First-principles data

1. Si22C22O33H66 supercell representing low-k OSG (SiCOH) with one terminal methyl per Si, one CO2 molecule, saddle-point configuration at one amorphous cell's bottleneck, nearest atom 1.48 Å from the bottleneck center in the gas-free matrix, minimum penetrant–matrix distance O–H 2.48 Å: r2SCAN+rVV10 (remark: the glass is a bond-switching model) 7th highest harmonic frequency of the guest (host atoms fixed) 120 cm⁻¹, 8th highest harmonic frequency of the guest (host atoms fixed) 80 cm⁻¹
2. PtScSi [Pnma, #62], DFT-r2SCAN optimised structure, b0 < a0 < c0: HSE06 specific Sharvin conductance, (111) plane 0.490 ×10¹⁵ S/m²